Computed values

r2SCAN+rVV10+SOC predicts that rhombohedral Ir2CuAl4 [R-3m, no. 166] has an atomic volume of 14.5 Å^3/atom.
vdW-DF2 predicts that tetragonal Sr2MnSeO6 [I4/m, no. 87] (remark: not the ground state) has a largest local magnetic moment (spin contribution) of 2.711 μB.
OFR2 predicts that TiPd3 [I4/mmm] has a D(E) averaged from about 0.2 eV below to about 0.2 eV above EF of 0.504 states/eV per atom and a mean carrier speed at the Fermi energy of 3.623 10⁵ m/s.
r2SCAN meta-GGA predicts that rhombohedral Mg2Zn3O5 [R-3m, no. 166] has a unit-cell edge length a of 3.005 Å, a lattice parameter c of 36.67 Å, a mass density of 5.641 g/cc and an average nearest-neighbor distance ⟨dNN⟩ of 2.113 Å.